Crystal, Symmetry, Case, Functional, Remark, Calculated energy band gap [eV], experimental value
GaSb3SeTe5, Pm, -, DFT-HSE06, "doubtful: the cells may differ in a second way, such as a distortion that only some of them made, so their differences needn't come from the stated change", 0.00, -
CsGeI2Br, "C2, no. 5", -, HSE06@PBE, -, 2.12, -
cubic HfO2, "Fm-3m, no. 225", -, GW (G0W0 from PBE), -, 5.42, "HfO2 (monoclinic, P21/c): band gap 6.0 eV (approximate)"
NaLiTi2O4, "C2/m, no. 12", -1% biaxial strain in the (001) plane, DFT (LDA), -, 0.00, -
CaTl2Si2, "P4mm, no. 99", -1% biaxial strain in the (110) plane, r2SCAN+D3(BJ), -, 0.00, -
Cu2CdPbSe4, "P4mm, no. 99", -, r2SCAN+rVV10, -, 0.00, -
TiAs, "P63/mmc, no. 194", "-1.5% uniaxial strain along [1-100], other dimensions held", DFT-PBE, -, 0.00, -
LiAg3Rh2O6, "C2/m, no. 12", -, DFT-PBE, -, 0.00, -
MgPbSn2O6, "P4/mmm, no. 123", -, TPSS, -, 1.96, -
Pb2SnTiO6, "P4mm, no. 99", -, SCAN, -, 2.48, -
SrLaAlO4, "I4mm, no. 107", -, DFT (LDA), -, 2.97, -
Ge4SSe2Te, "Pm, no. 6", +4.5% uniaxial strain along [010], HSE06@PBE, -, 0.81, -
CaH2O2, -, "nanosheet, +0.75% biaxial strain in its plane", HSE06@PBE, -, 5.36, -
spinel MgIn2Se4, -, -, PBE0@PBE, -, 2.42, -
Cd2Hg3Se2Te3, "Imm2, no. 44", +1.5% biaxial strain in the (001) plane, DFT-PBEsol, -, 0.00, -
PbZrO3, P4mm, +2.4% biaxial strain in the (100) plane, DFT-PBEsol, -, 2.05, -
NbRhS4, -, sheet, DFT-HSE06, -, 0.90, -
Al2PSb, P3m1, -1.5% uniaxial strain along [11-20], HSE06@PBE, -, 0.86, -
SnGe2N4, "Imma, no. 74", "+1.5% biaxial strain in the (001) plane, other dimensions held", HSE06@PBE, -, 1.18, -
Hf4WC5, R-3m, -0.5% biaxial strain in the (0001) plane, DFT-PBE, -, 0.00, -
MgCd2Zn3O6, "Cm, no. 8", at 15 GPa, GLLB-SC, -, 2.11, -
Ga4SbAs2P, "P-42m, no. 111", +1% biaxial strain in the (001) plane, DFT-PBEsol, doubtful: so small a gap may close between the k-points, 0.02, -
TaSbCl, "P3m1, no. 156", at 8 GPa, PBE+D3(BJ), -, 0.00, -
CaSrTi2O6, Pmm2, +0.75% uniaxial strain along [100], r2SCANh, -, 3.28, -
TiPt7Si5Ge3, "Pm, no. 6", -, LAK, -, 0.00, -
Sr2N, "R-3m, no. 166", -, DFT-PBEsol, -, 0.00, -
wurtzite HgSe, -, -, DFT-PBEsol, -, 0.00, HgSe (F-43m): band gap 0.0 eV (zero-gap material)
Ge3Hf3N8, P-6, +1% biaxial strain in the (0001) plane, DFT-PBEsol, -, 1.53, -
Sb2S3, -, "nanosheet, +2% uniaxial strain in its plane, at right angles to a shortest lattice vector, other dimensions held", DFT-HSE06, -, 1.83, -
Ti3S2Se4, "P3m1, no. 156", -, DFT-HSE06, -, 0.00, -
NiAs-type MgTe, "P63/mmc, no. 194", at 3 GPa, GW (G0W0 from PBE), -, 1.53, "MgTe (zincblende, F-43m) at ambient pressure: band gap 3.4 eV (direct, low temperature)"
CrTiZrN3, "Imm2, no. 44", "+1% biaxial strain in the (001) plane, other dimensions held", DFT-PBE, -, 0.00, -